DFT results

Fe₃Mo₃N (Fd3̄m), v(Fe)⁰ center (12-fold site), 28-atom supercell, referenced to the pure elements / SevenNet-l3i5 (machine-learned potential) (remark: not the ground state) / formation energy: 1.77 eV
BaC2N2S2 (C2/c), neutral C vacancy, 28-atom cell, from the pure elements / DFT (LDA) (remark: doubtful: it includes the strain energy of another functional's geometry) / formation energy: 1.60 eV
zinc-blende cadmium(II) selenide (F4̄3m), Cdᵢ⁰ center, 32-atom cell, Se-rich growth conditions / DFT (r2SCAN) / formation energy: 3.92 eV
MgO₂Zn (Cm), v(O)⁰ center (next to 3 Mg and 1 Zn), referenced to the elemental phases, 32 atoms per supercell, biaxial ε∥ = -2% in (101̄0) / DFT (PBE) / formation energy: 5.21 eV